Calculated properties

Calculations on SnSeCNF (space group Pnma) with rev-vdW-DF2 (remark: doubtful) yield a direction-averaged hole mass mh (harmonic mean) of 1.093 m_0.

With HISS, we obtain for MoCo3Ni4 (100) (space group I4/mmm) (d_slab = 6.9 Å) (remark: doubtful) a work function of 4.08 eV.

With r²SCAN, we obtain for MnAu2Ga (space group Fm-3m) a net spin moment of 1.07 μ_B/atom.

With LDA, we obtain for NbWS3Se (space group P2_1/m) (remark: doubtful: it includes the strain energy of another functional's geometry) a formation energy of -1.04 eV atom⁻¹.